DFT results

Pca21 HfO2(110) on Pm-3m FeCo(110); r2SCAN+rVV10 (remark: an idealized interface; this method failed its lab check); inverse interface capacitance (electronic and ionic response): 0.4 m²/F; interface contribution to EOT (relaxed ions): 0.1 Å
CuPd (110)/TiO2 (100) (rutile structure); r2SCAN+rVV10; equilibrium interfacial distance d0: 1.82 Å
tetragonal V8N (100)/hexagonal PdTe (10-10); r2SCAN+rVV10; work of separation (WoS): 3.04 J/m2; shortest film–substrate distance: 2.59 Å; contact potential difference: 0.06 eV
interface of CaZrO3 with KTaxNb1−xO3 (x = 0.75) on CaZrO3(001); a dielectric-dependent hybrid+SOC; barrier height for holes going from CaZrO3 to KTa0.75Nb0.25O3: -0.413 eV; theoretical bandgap of CaZrO3: 6.155 eV; theoretical bandgap of KTa0.75Nb0.25O3: 3.409 eV
a-Ta0.9Nb0.1O2.5/GaN; r2SCAN with hybrid band edges (remark: a learned potential made the glass; this method failed a lab check: barrier for electrons); CBO (Ta0.9Nb0.1O2.5 relative to GaN): 1.037 eV
vertical WSi2N4/SnSe2 heterostructure of monolayers; r2SCAN+rVV10 (remark: unreliable, as it has next to no gap); areal binding energy: 16.06 meV/Å²; interlayer distance d: 3.421 Å; potential step due to the interface dipole: -0.133 eV
Au (111)/NiSi (210) (MnP type); r2SCAN+rVV10; interfacial cleavage energy: 2.57 J/m2; Wad (capped at 2γ_metal): 2.45 J/m2; Young's contact angle: 0 degrees; equilibrium interfacial distance d0: 1.60 Å
Ni (111)/NiSi (011) (MnP type); r2SCAN+rVV10 (remark: this method failed its lab check); interfacial cleavage energy: 3.75 J/m2; Wad (capped at 2γ_metal): 3.75 J/m2; Young's contact angle: 59 degrees
monoclinic BiO2 (100)/cubic Rb2Se (110); r2SCAN+rVV10; work of separation (WoS): 0.77 J/m2; shortest film–substrate distance: 2.64 Å; interface dipole potential step ΔV: 0.45 eV
cubic InP (100)/tetragonal Cu2CdGeSe4 (001) junction; r2SCAN+rVV10 with HSE06 band edges; barrier height for holes going from InP to Cu2CdGeSe4: 0.59 eV; barrier height for electrons going from Cu2CdGeSe4 to InP: 1.14 eV
GdB2/AlN (0001) metal-semiconductor junction; r2SCAN with HSE06 band edges (remark: this method failed its lab check; 4f levels left out); ΦBn: 2.66 eV; ΦBp: 2.95 eV
interface of Ge1−xSnx (x = 0.125) with GaAs on AlAs0.8125Sb0.1875(110); HSE06+SOC; barrier height for holes going from Ge0.875Sn0.125 to GaAs: 0.645 eV; theoretical bandgap of Ge0.875Sn0.125: 0.272 eV; theoretical bandgap of GaAs: 0.951 eV